With r²SCAN, we obtain for CrMoV2 (Fm-3m, cubic) (+1.5% [110] uniaxial strain, lateral dimensions fixed) (remark: without LO-TO splitting) a highest zone-center phonon of 301 cm⁻¹.
With r²SCAN, we obtain for TiCu3LiTe4 (P-43m, cubic) ((111)-plane biaxial strain: +4.5%, cell clamped out of plane) a calculated smallest direct gap of 1.483 eV.
Calculations on Cs2NaAlBrF5 (I4mm) with PBEsol yield a volume of 20.3 Å³ per atom.
Calculations on Bi2CsF7 (Cmmm, orthorhombic) (+1.5% [001] uniaxial strain, lateral dimensions fixed) with HSE06 yield a lowest optical phonon at the zone centre (negative if imaginary) of -125.3 cm⁻¹.
Calculations on Cs2HgSnTe4 (I-42m) with PBEsol yield a volume of 38.1 Å³ per atom.
With PBEsol+SOC, we obtain for CrWSi2C4 (P3m1, trigonal) a magnetic moment of 0.21 μB per atom.
Calculations on Os2CaAs2 (I4/mmm, tetragonal) with PBEsol yield a resistivity times mean free path, ρλ (in the basal plane) of 27.63 10⁻¹⁶ Ω m², a resistivity times mean free path, ρλ (along c) of 14.04 10⁻¹⁶ Ω m², a Poisson's ratio (Hill average) of 0.276, a longitudinal speed of sound in a polycrystal of 4.392 km/s, a transverse speed of sound in a polycrystal of 2.442 km/s and an elastic Debye temperature of 309.3 K.
Calculations on TaInO4 (C2/m, monoclinic) (uniaxially strained by +1.5% along [010]) with r2SCAN+D3(BJ) yield a calculated smallest direct gap of 4.699 eV.
With SevenNet-l3i5 (machine-learned potential), we obtain for Cu3Ag2Pt (P2/m, monoclinic) a volume of 14.5 Å³ per atom.
Calculations on CdZn4S3Te2 (P1, triclinic) with PBEsol yield a formation energy of -0.59 eV per atom.
With HSE06, we obtain for Ga2BAlN3As (Pm, monoclinic) a hole mass (harmonic mean over directions) of 0.346 m_e, a shear modulus (Hill average) of 107.7 GPa, a Young's modulus (Hill average) of 268.1 GPa, a highest zone-centre vibration of the computed cell of 888.9 cm⁻¹, a Poisson's ratio (Hill average) of 0.244 and a longitudinal speed of sound in a polycrystal of 7.853 km/s.
Calculations on ScZrCu4Ga2 (P-6m2) with HSEsol yield a calculated band gap of 0.00 eV.
Calculations on CoV (Pm-3m, cubic) with rev-vdW-DF2+SOC yield a density of states within about 0.2 eV of the Fermi level of 1.114 states/eV per atom, a largest spin moment on one atom of 1.192 μB and a largest orbital moment on one atom, in size of 0.040 μB.
Calculations on InGaBAlSb4 (Pm, monoclinic) with HSE06 yield a formation energy of 0.05 eV per atom.
Calculations on VPb2I6 (C2/m) with LDA yield a calculated band gap of 0.62 eV.
With HSE06, we obtain for cubic antiperovskite Na3TeH a calculated smallest direct gap of 3.739 eV.